Compound & Space group & Functional & Result \\
\hline
Y4AuC2Sb & P-6m2 & DFT (r2SCAN) & ε″ (interband, 3 eV) 8.4; ε″ (interband, 5 eV) 6.1 \\
Sc2Mg2Pd3 & R-3m & DFT (r2SCAN) & ε″ (interband, 0.5 eV) 48; ε″ (interband, 0.75 eV) 36; ε″ (interband, 1 eV) 40; ε″ (interband, 1.25 eV) 28; ε″ (interband, 1.5 eV) 21; ε″ (interband, 2 eV) 11 \\
Mg2ZnIn & P4/mmm & DFT (r2SCAN) & ε″ (interband, 0.5 eV) 48; ε″ (interband, 0.75 eV) 23; ε″ (interband, 1 eV) 13; ε″ (interband, 1.25 eV) 15; ε″ (interband, 1.5 eV) 24; ε″ (interband, 2 eV) 31 \\
AgCa$_3$Pt$_8$ & R3m, no. 160 & DFT (r2SCAN) & ε″ (interband, 0.5 eV) 80; ε″ (interband, 0.75 eV) 52; ε″ (interband, 1 eV) 26; ε″ (interband, 1.25 eV) 37; ε″ (interband, 1.5 eV) 29; ε″ (interband, 2 eV) 17 \\
Ga$_4$IrRh & I4$_1$/amd, no. 141 & DFT (r2SCAN) & ε″ (interband, 3 eV) 10; ε″ (interband, 5 eV) 4.0 \\
Heusler Fe2CrGa & Fm-3m & DFT (r2SCAN) & ε″ (interband, 0.5 eV) 69; ε″ (interband, 0.75 eV) 55; ε″ (interband, 1 eV) 33; ε″ (interband, 1.25 eV) 32; ε″ (interband, 1.5 eV) 31; ε″ (interband, 2 eV) 26 \\
Sc$_3$Zn$_2$Zr & P4/mmm, no. 123 & DFT (r2SCAN) & ε″ (interband, 0.5 eV) 58; ε″ (interband, 0.75 eV) 31; ε″ (interband, 1 eV) 25; ε″ (interband, 1.25 eV) 20; ε″ (interband, 1.5 eV) 17; ε″ (interband, 2 eV) 17 \\
Cu$_5$PPd$_6$ & Immm, no. 71 & DFT (r2SCAN) & ε″ (interband, 3 eV) 10; ε″ (interband, 5 eV) 5.6 \\
CoLa$_4$Zn$_3$ & P4/mmm, no. 123 & DFT (r2SCAN) & ε″ (interband, 3 eV) 9.8; ε″ (interband, 5 eV) 6.0 \\
CaSc2Rh3 & P4/mmm & DFT (r2SCAN) & ε″ (interband, 3 eV) 5.9; ε″ (interband, 5 eV) 11 \\
Sc3PdO & Cmcm & DFT (r2SCAN) & ε″ (interband, 3 eV) 5.6; ε″ (interband, 5 eV) 7.3 \\
LaO$_3$Pd & R$\bar{3}$c, no. 167 & DFT (r2SCAN) & ε″ (interband, 0.5 eV) 7.4; ε″ (interband, 0.75 eV) 5.6; ε″ (interband, 1 eV) 4.2; ε″ (interband, 1.25 eV) 4.5; ε″ (interband, 1.5 eV) 7.7; ε″ (interband, 2 eV) 7.6 \\
FePdPtV & I$\bar{4}$m2, no. 119 & DFT (r2SCAN) & ε″ (interband, 3 eV) 23; ε″ (interband, 5 eV) 7.0 \\
In$_5$Sr$_2$Zn$_3$ & P$\bar{4}$m2, no. 115 & DFT (r2SCAN) & ε″ (interband, 0.5 eV) 42; ε″ (interband, 0.75 eV) 29; ε″ (interband, 1 eV) 19; ε″ (interband, 1.25 eV) 19; ε″ (interband, 1.5 eV) 27; ε″ (interband, 2 eV) 26 \\
MnNb$_2$W & P4/mmm, no. 123 & DFT (r2SCAN) & ε″ (interband, 0.5 eV) 63; ε″ (interband, 0.75 eV) 67; ε″ (interband, 1 eV) 67; ε″ (interband, 1.25 eV) 47; ε″ (interband, 1.5 eV) 41; ε″ (interband, 2 eV) 27 \\
Al$_5$Ga$_6$ & C2/m, no. 12 & DFT (r2SCAN) & ε″ (interband, 3 eV) 9.6; ε″ (interband, 5 eV) 1.7 \\